{"formula": "trinickel silicide (Ni3Si)", "sg": "Pm-3m", "case": "one Br atom captured by the Ni monovacancy, Br coordinated by 11 Ni and 1 Si, one Si displaced from its lattice site onto the Ni sublattice", "xc": "r2SCAN meta-GGA", "smallest ħω of the three localized Br modes in a rigid host lattice [meV]": 16, "second-lowest of the three local vibrational mode energies of Br (host atoms fixed) [meV]": 18, "energy of the highest of the three local vibrational modes of Br in a frozen host lattice [meV]": 21}